First-principles data

PbSnBa$_{2}$O$_{6}$ [C2/m] / PBEsol (remark: doubtful: the cell and its end members may not have kept one structure) / alloy formation enthalpy from the Imma parent compounds BaPbO$_{3}$ and BaSnO$_{3}$ 6.916 meV per atom